Simulation summary

Q: What does PET-MAD-S 1.6+D3(BJ) (machine-learned potential) give for Cd6MgTe7 [R3m, No. 160]?
A: The K0 is 39 GPa.

Q: What does rVV10 give for carbon dioxide (CO2) [P42/mnm, No. 136] (started as P41212)?
A: The relative energy vs. the Pa-3 polymorph is 7.15 meV/atom.

Task: estimate the LDA (VWN) result for Mo3Ru4 [I4/mmm, No. 139].
Answer: DOS within ~0.2 eV of EF 1.308 states/eV per atom

Q: What does TASK give for Al5PSb4 [I-4, No. 82] (at 1.5 GPa)?
A: The hole effective mass mh* harmonically averaged over directions is 0.293 m_e.

Q: What does r²SCAN give for BaMgAg2As2O8 [P-3] (on the lattice of BaMgAg2V2O8) (remark: doubtful)?
A: The hole effective mass mh* harmonically averaged over directions is 2.053 m_e.

Q: What does PET-OMat-S (machine-learned potential) give for CoFe3Ni4 [P4/mmm]?
A: The elastic stiffness constant C44 is 122.6 GPa, the Poisson's ratio (Voigt–Reuss–Hill average) is 0.288, the longitudinal wave velocity of the polycrystalline aggregate is 5.799 km s⁻¹, the isotropic aggregate VS is 3.162 km s⁻¹ and the Debye temperature from elastic constants is 470.7 K.

Q: What does r²SCAN give for AuBaN [C2/c, No. 15] (remark: doubtful: the gap is so narrow that the bands may be inverted)?
A: The hole effective mass mh* harmonically averaged over directions is 0.562 m_e.

Q: What does HSE06 give for tungsten monocarbide (WC) [P63/mmc, No. 194] (remark: doubtful)?
A: The average Fermi velocity is 5.540 10⁵ m/s.

Q: What does r²SCAN give for Al4LaOs [Pmma, No. 51] (+2.4% biaxial strain in the (010) plane, other dimensions held)?
A: The DOS within ~0.4 eV of EF is 0.389 states/eV per atom and the mean in-plane normal stress in the tension-positive convention is 4.253 GPa.

Q: What does SOGGA give for Nd2Co2Al [Immm] (remark: doubtful)?
A: The spin polarisation in the vicinity of the Fermi level is 76.56 % and the largest atomic spin magnetic moment is 3.029 Bohr magnetons.

Task: estimate the SevenNet-l3i5 (machine-learned potential) result for Ni7ScZr [Cm, No. 8].
Answer: V/N 12.8 Å3/atom

Q: What does HSE03 give for Ir3Ru [Pm-3m, No. 221] (on the lattice of FeIr3) (remark: doubtful)?
A: The average Fermi velocity is 8.203 10⁵ m/s.